Computed values

Li2PdBr4 in Cmce by r2SCAN+rVV10 -> atomic volume 23 Å³ per atom
Ba6Hf5S16 in I4/mmm by r2SCAN+rVV10 -> hydrogenic donor binding energy 3.7 meV, effective Bohr radius of a hydrogenic donor 35.1 Å, static permittivity εs in the screened Coulomb potential of a point charge 51.4
Ba3AsP2 in P-62m by r²SCAN -> high-frequency dielectric constant 7.14
B2 IrAl in Pm-3m, (110) surface by RPBE -> adsorption energy of atomic chlorine at the GGA-RPBE level -0.606 eV
W5CdB18 in P3m1 by r²SCAN -> bulk modulus B 230 GPa
RbNa2BN2 in I4/mmm by r²SCAN -> calculated density 3.01 g/cm3, formation energy with respect to competing phases -49 meV atom⁻¹, atomization energy per atom 3.76 eV atom⁻¹
AgZn2AlTe4 in I-42m by DD-r2SCANH with spin-orbit coupling -> calculated electronic band gap 2.1 eV
TiTe5 in P2/m, (100) facet by r2SCAN+rVV10 -> specific surface energy 0.2 J m-2
Ca4Au3Bi in I4/mmm by r2SCAN+rVV10 -> elastic shear modulus 26 GPa, modulus of elasticity 66 GPa
La16IrPd31B32C16 in I-42m by r²SCAN -> net spin moment 0.0 μB/atom
Ti2Ta3Mo4 in I4/mmm, (109) facet by r²SCAN -> electron work function 4.7 eV
CoCrO4 in Cmcm, native oxygen interstitial (O_i) by r2SCAN+U -> binding energy Eb of one inserted O atom -1.45 eV, effective volume of one added oxygen atom 10.8 Å^3, total magnetic moment of the cell with one extra O atom relative to the pristine cell 0.00 Bohr magnetons, magnitude of ΔV on incorporation of one O atom 10.8 Å^3